crystal & symmetry & functional & remark & result \\
\hline
AgCuCdSiS4 & I-4 & Hartree-Fock & doubtful: it relaxed to a cell whose proportions differ from the given one's by over 8% & second-order elastic constant C$_{33}$ 59.84 GPa; second-order elastic constant C$_{44}$ 23.92 GPa; Poisson's ratio ν$_H$ in the Hill approximation 0.308; polycrystalline P-wave velocity 4.442 km s⁻¹; v$_t$ (polycrystal) 2.340 km s⁻¹; Debye characteristic temperature from elastic data 270.6 K \\
La$_2$Co$_3$Ge & No. 166 & DFT (PBEsol) & - & second-order elastic constant C$_{33}$ 208.3 GPa; second-order elastic constant C$_{44}$ 5.59 GPa; Poisson's ratio ν$_H$ in the Hill approximation 0.405 \\
Mn$_3$Si$_4$ & No. 139 & DFT (PBEsol) & - & second-order elastic constant C$_{33}$ 428.3 GPa; second-order elastic constant C$_{44}$ 81.89 GPa; Poisson's ratio ν$_H$ in the Hill approximation 0.297; polycrystalline P-wave velocity 7.884 km s⁻¹; v$_t$ (polycrystal) 4.239 km s⁻¹; Debye characteristic temperature from elastic data 636.6 K \\
CaB$_2$GeO$_6$ & No. 148 & B3LYP & - & second-order elastic constant C$_{33}$ 159.9 GPa; second-order elastic constant C$_{44}$ 50.19 GPa; Poisson's ratio ν$_H$ in the Hill approximation 0.269; polycrystalline P-wave velocity 7.866 km s⁻¹; v$_t$ (polycrystal) 4.424 km s⁻¹; Debye characteristic temperature from elastic data 674.7 K \\
CsBaN3O6 & R3 & hybrid DFT (HSE06) & - & second-order elastic constant C$_{33}$ 18.32 GPa; second-order elastic constant C$_{44}$ 6.52 GPa; Poisson's ratio ν$_H$ in the Hill approximation 0.359; polycrystalline P-wave velocity 2.545 km s⁻¹; v$_t$ (polycrystal) 1.194 km s⁻¹; Debye characteristic temperature from elastic data 147.6 K \\
BaLaZn$_2$Si$_2$ & No. 164 & DFT (PBEsol) & - & second-order elastic constant C$_{33}$ 96.48 GPa; second-order elastic constant C$_{44}$ 38.72 GPa; Drude ħω_p (rms average over x, y and z) 2.781 eV; ħω_p,ab 3.192 eV; c-axis Drude plasma frequency 1.683 eV; direction-averaged resistivity scaling figure of merit (ρ$_{0λ}$) 21.33 10⁻¹⁶ Ω m² \\
Mo$_2$RuAl$_3$ & No. 194 & DFT (PBEsol) & - & second-order elastic constant C$_{33}$ 360.3 GPa; second-order elastic constant C$_{44}$ 104.2 GPa; Poisson's ratio ν$_H$ in the Hill approximation 0.264; polycrystalline P-wave velocity 6.843 km s⁻¹; v$_t$ (polycrystal) 3.874 km s⁻¹; Debye characteristic temperature from elastic data 528.4 K \\
Ba2SrLa4O9 & R3 & DFT (PBEsol) & - & second-order elastic constant C$_{33}$ 159.9 GPa; second-order elastic constant C$_{44}$ 23.03 GPa; highest phonon frequency at q = 0 for the cell used in the calculation 603.7 cm⁻¹; mixing energy relative to Ba$_3$La$_4$O$_9$ and Sr$_3$La$_4$O$_9$ in the R3 structure -1.434 meV/atom; Poisson's ratio ν$_H$ in the Hill approximation 0.354; polycrystalline P-wave velocity 4.853 km s⁻¹ \\
Hf$_2$IrNi$_3$ & No. 166 & DFT (PBEsol) & - & second-order elastic constant C$_{33}$ 334.5 GPa; second-order elastic constant C$_{44}$ 104.7 GPa; direction-averaged resistivity scaling figure of merit (ρ$_{0λ}$) 12.75 10⁻¹⁶ Ω m²; in-plane ρλ product 12.76 10⁻¹⁶ Ω m²; ρλ along the c-axis 12.72 10⁻¹⁶ Ω m²; Poisson's ratio ν$_H$ in the Hill approximation 0.299 \\
HfPtNiGa & P-6m2 & DFT (PBEsol) & - & second-order elastic constant C$_{33}$ 319.7 GPa; second-order elastic constant C$_{44}$ 65.56 GPa; Poisson's ratio ν$_H$ in the Hill approximation 0.334; polycrystalline P-wave velocity 4.552 km s⁻¹; v$_t$ (polycrystal) 2.271 km s⁻¹; Debye characteristic temperature from elastic data 304.5 K \\
Sr$_3$CaCl$_8$ & No. 139 & HSE12s & - & second-order elastic constant C$_{33}$ 77.01 GPa; second-order elastic constant C$_{44}$ 8.35 GPa; Poisson's ratio ν$_H$ in the Hill approximation 0.337; polycrystalline P-wave velocity 4.382 km s⁻¹; v$_t$ (polycrystal) 2.172 km s⁻¹; Debye characteristic temperature from elastic data 240.2 K \\
SrTa$_2$Si$_2$C & No. 123 & hybrid DFT (HSE06) & - & second-order elastic constant C$_{33}$ 223.3 GPa; second-order elastic constant C$_{44}$ 85.33 GPa; Poisson's ratio ν$_H$ in the Hill approximation 0.278; polycrystalline P-wave velocity 5.551 km s⁻¹; v$_t$ (polycrystal) 3.078 km s⁻¹; Debye characteristic temperature from elastic data 391.4 K \\
Zr$_3$VC$_2$N$_2$ & No. 187 & DFT (PBEsol) & - & second-order elastic constant C$_{33}$ 426.6 GPa; second-order elastic constant C$_{44}$ 149.1 GPa; Poisson's ratio ν$_H$ in the Hill approximation 0.264; polycrystalline P-wave velocity 8.158 km s⁻¹; v$_t$ (polycrystal) 4.622 km s⁻¹; Debye characteristic temperature from elastic data 684.5 K \\
In$_2$Ga$_6$Se$_7$S & No. 156 & rVV10 & - & second-order elastic constant C$_{33}$ 38.83 GPa; second-order elastic constant C$_{44}$ 8.05 GPa; Poisson's ratio ν$_H$ in the Hill approximation 0.277 \\
Mo$_2$IrNiCu$_2$Al$_2$ & No. 115 & DFT (PBEsol) & - & second-order elastic constant C$_{33}$ 234.6 GPa; second-order elastic constant C$_{44}$ 102.2 GPa; Poisson's ratio ν$_H$ in the Hill approximation 0.392; polycrystalline P-wave velocity 5.334 km s⁻¹; v$_t$ (polycrystal) 2.244 km s⁻¹; Debye characteristic temperature from elastic data 318.9 K \\
SrYRu$_2$Ge$_2$ & No. 99 & DFT (PBEsol) & - & second-order elastic constant C$_{33}$ 56.80 GPa; second-order elastic constant C$_{44}$ 29.51 GPa; Drude ħω_p (rms average over x, y and z) 2.491 eV; ħω_p,ab 2.408 eV; c-axis Drude plasma frequency 2.650 eV; direction-averaged resistivity scaling figure of merit (ρ$_{0λ}$) 20.49 10⁻¹⁶ Ω m² \\